Calculated properties

Calculations on Si (Fd-3m) with Sn on 1.56% of the Si sites (7.7×10²⁰ cm⁻³) (periodic array of neutral dopants, at the undoped r2SCAN lattice, no spin-orbit coupling) with DFT (r2SCAN) (remark: not checked against measurements) yield a shift of the valence band maximum on doping, referenced to the host atomic cores of 0.037 eV, a fraction of spectral weight preserved at the valence band edge of 97 %, a proportion of the VBM wavefunction residing on Sn of 4.5 %, a doping-induced conduction band edge shift (aligned at the host cores) of 0.000 eV, a remaining spectral weight at the bottom of the conduction band of 99 % and a projection of the CBM state onto Sn of 2.1 %. Calculations on Si (Fd-3m) with Al on 0.781% of the Si sites (3.9×10²⁰ cm⁻³) (periodic array of neutral dopants, at the undoped r2SCAN lattice, no spin-orbit coupling) with TASK on r2SCAN geometries (remark: not checked against measurements) yield a shift of the valence band maximum on doping, referenced to the host atomic cores of 0.085 eV, a fraction of spectral weight preserved at the valence band edge of 93 %, a proportion of the VBM wavefunction residing on Al of 2.2 %, a doping-induced conduction band edge shift (aligned at the host cores) of 0.029 eV, a remaining spectral weight at the bottom of the conduction band of 99 % and a projection of the CBM state onto Al of 0.4 %. Calculations on β-Ga2O3 (space group C2/m) doped with 9.5×10²⁰ cm⁻³ Nb substituting for 2.5% of the Ga (periodic array of neutral dopants, site beside 6 O, at the undoped r2SCAN lattice, site symmetry m, no spin-orbit coupling) with TASK on r2SCAN geometries (remark: not checked against measurements; its carriers are neither clearly free nor bound) yield a shift of the valence band maximum on doping, referenced to the host atomic cores of -0.027 eV, a fraction of spectral weight preserved at the valence band edge of 99 %, a proportion of the VBM wavefunction residing on Nb of 0.1 %, an exchange splitting of the valence band maximum (minority minus majority spin) of 0.000 eV, a doping-induced conduction band edge shift (aligned at the host cores) of 0.064 eV and a remaining spectral weight at the bottom of the conduction band of 88 %. With TASK on r2SCAN geometries, we obtain for heavily doped Si (Fd-3m) with Ge substituting for 1.85% of the host atoms (9.2×10²⁰ cm⁻³) (periodic array of neutral dopants, at the undoped r2SCAN lattice, no spin-orbit coupling) (remark: not checked against measurements) a shift of the valence band maximum on doping, referenced to the host atomic cores of 0.012 eV, a fraction of spectral weight preserved at the valence band edge of 100 %, a proportion of the VBM wavefunction residing on Ge of 3.2 %, a doping-induced conduction band edge shift (aligned at the host cores) of 0.006 eV, a remaining spectral weight at the bottom of the conduction band of 99 % and a projection of the CBM state onto Ge of 2.1 %. With TASK on r2SCAN geometries, we obtain for InGaZnO4 (space group R3m) with 6.25% Ge substitution on the Zn sublattice (7.7×10²⁰ cm⁻³) (crystal with Ga and Zn in separate layers, periodic array of neutral dopants, at the undoped r2SCAN lattice, no spin-orbit coupling) (remark: not checked against measurements) a shift of the valence band maximum on doping, referenced to the host atomic cores of -0.069 eV, a fraction of spectral weight preserved at the valence band edge of 83 %, a proportion of the VBM wavefunction residing on Ge of 0.0 %, a doping-induced conduction band edge shift (aligned at the host cores) of -0.156 eV, a remaining spectral weight at the bottom of the conduction band of 98 % and a projection of the CBM state onto Ge of 1.5 %. With LAK on r2SCAN geometries, we obtain for SiGe (F-43m) with Sb replacing 3.7% of the Si atoms (8.7×10²⁰ cm⁻³) (ordered alloy, periodic array of neutral dopants, at the undoped r2SCAN lattice, no spin-orbit coupling) (remark: not checked against measurements) a shift of the valence band maximum on doping, referenced to the host atomic cores of -0.044 eV, a fraction of spectral weight preserved at the valence band edge of 99 %, a proportion of the VBM wavefunction residing on Sb of 3.5 %, a doping-induced conduction band edge shift (aligned at the host cores) of -0.063 eV, a remaining spectral weight at the bottom of the conduction band of 98 % and a projection of the CBM state onto Sb of 4.6 %. Calculations on InGaZnO4 (space group R3m) with 6.25% Mg substitution on the Zn sublattice (7.7×10²⁰ cm⁻³) (crystal with Ga and Zn in separate layers, periodic array of neutral dopants, at the undoped r2SCAN lattice, no spin-orbit coupling) with LAK on r2SCAN geometries (remark: not checked against measurements) yield a shift of the valence band maximum on doping, referenced to the host atomic cores of -0.036 eV, a fraction of spectral weight preserved at the valence band edge of 95 %, a proportion of the VBM wavefunction residing on Mg of 0.1 %, a doping-induced conduction band edge shift (aligned at the host cores) of 0.020 eV, a remaining spectral weight at the bottom of the conduction band of 100 % and a projection of the CBM state onto Mg of 0.2 %. With LAK on r2SCAN+rVV10 geometries, we obtain for V-substituted 2H-WS2 (P63/mmc, 4.17% of W replaced, N_V = 7.7×10²⁰ cm⁻³) (bulk layered crystal, periodic array of neutral dopants, at the undoped r2SCAN+rVV10 lattice, no spin-orbit coupling) (remark: not checked against measurements) a shift of the valence band maximum on doping, referenced to the host atomic cores of 0.099 eV, a fraction of spectral weight preserved at the valence band edge of 97 %, a proportion of the VBM wavefunction residing on V of 7.9 %, a doping-induced conduction band edge shift (aligned at the host cores) of 0.038 eV, a remaining spectral weight at the bottom of the conduction band of 98 % and a projection of the CBM state onto V of 2.9 %.